DFT results

gas-phase reaction Pt(MeCp)Me3 + H2O → Pt(MeCp)Me2(OH) + CH4
functional: ωB97M-V//PBE0-D3(BJ)
remark: not checked against measurements; the barrier from the reactants' complex may be much higher
enthalpy of activation at 298 K (one step, relative to separated reactants): 184.9 kJ mol⁻¹
one-step Gibbs free energy barrier at 298 K and 1 bar relative to the separated reactants: 231 kJ mol⁻¹
one-step Gibbs free energy barrier at 500 K and 1 bar relative to the separated reactants: 263 kJ mol⁻¹
one-step Gibbs free energy barrier at 700 K and 1 bar relative to the separated reactants: 293 kJ mol⁻¹

CH3 on ethylbenzene-modified Ru(0001) (1.3 ethylbenzene molecules nm⁻²), 1.59 nm² cell, PhEt: ethylbenzene
functional: rev-vdW-DF2
remark: this method missed its lab check on clean surfaces; the clean surface's cell may differ in width
change in adsorption energy relative to the clean surface (positive = weaker binding): 0.18 eV

m-hafnium(IV) oxide, C in an interstitial position (C_i), q = +2
functional: r²SCAN
remark: such values missed their lab check
O 1s binding energy shift from the defect-free crystal in the initial-state approximation, for one atom 1.3 Å from the defect centre (lower value of 2 site types at this distance): 3.06 eV
initial-state O 1s core-level shift (CLS, binding-energy scale) from pristine bulk for one atom in the shell 1.3 Å from the defect center, higher in value of the shell's 2 site classes: 3.22 eV
initial-state O 1s core-level shift ΔEB with respect to the perfect crystal for the atom at 2.4 Å from the defect centre: 0.32 eV
O 1s binding energy shift from the defect-free crystal in the initial-state approximation, for one atom 2.5 Å from the defect centre (lower value of 2 site types at this distance): 0.20 eV
initial-state O 1s core-level shift (CLS, binding-energy scale) from pristine bulk for one atom in the shell 2.5 Å from the defect center, higher in value of the shell's 2 site classes: 0.39 eV
initial-state O 1s core-level shift ΔEB with respect to the perfect crystal for the atom at 2.7 Å from the defect centre: 0.53 eV

gas-phase protolysis Ru(EtCp)2 + CH3OH → Ru(CH3O)(EtCp) + EtCpH, EtCpH: 1-ethylcyclopentadiene
functional: r2SCAN-D4//ωB97X-D3(BJ)
remark: the same calculation in ωB97M-V missed its lab check on activation energies; the saddle lies below the separated products
activation enthalpy at 298 K relative to the separated reactants on the singlet surface: 158.4 kJ mol⁻¹

gaseous RhF2, name: rhodium difluoride
functional: r2SCAN-D4//ωB97X-D3(BJ)
remark: the doublet is spin-contaminated, so the true gap may differ much
doublet–quartet electronic energy gap (ED − EQ): 0.23 eV

bilayer of WSSe (S-W-Se from the bottom) on MoSSe (S-Mo-Se from the bottom) in AbA BaB stacking, stacking listed bottom to top, anions in uppercase, layers strained to a common in-plane lattice constant
functional: rev-vdW-DF2 with spin-orbit coupling
remark: not checked against measurements
zone-center VBM energy with the top-side vacuum level set to zero: -4.676 eV
proportion of the valence-band-edge state localised in layer 1 from the bottom: 74 %
proportion of the valence-band-edge state localised in layer 2 from the bottom: 26 %
conduction band minimum at 0.55 of the way along Γ–K relative to the top vacuum level: -3.696 eV
proportion of the conduction-band-edge state localised in layer 1 from the bottom: 15 %
proportion of the conduction-band-edge state localised in layer 2 from the bottom: 85 %

second intermediate in the aqueous oxidation of the Ge-Ge bond of GeH(GeH3)(OH)-GeH3 (a cluster model of germanium) by peracetic acid, 3 further explicit waters, etchant at 1 mol/L, multistep oxidation; at this point: adduct
functional: B3LYP-D4/C-PCM
r(Ge–Ge_leaving): 2.438 Å

wurtzite BeO [P63mc], H on O's site, charge +1, no free-carrier scattering, 1e20 defects/cm³
functional: r2SCAN + T-matrix and Boltzmann transport
remark: this method missed its lab check on dopants that give free carriers; the defect's scattering is probably a little low
average phonon-defect scattering rate at 3 THz due to force-constant changes only: 0.69 ns⁻¹
average phonon-defect scattering rate at 4 THz due to force-constant changes only: 3.8 ns⁻¹
average phonon-defect scattering rate at 6 THz due to force-constant changes only: 42 ns⁻¹
average phonon-defect scattering rate at 8 THz due to force-constant changes only: 50 ns⁻¹
average phonon-defect scattering rate at 12 THz due to force-constant changes only: 81 ns⁻¹
average phonon-defect scattering rate at 16 THz due to force-constant changes only: 78 ns⁻¹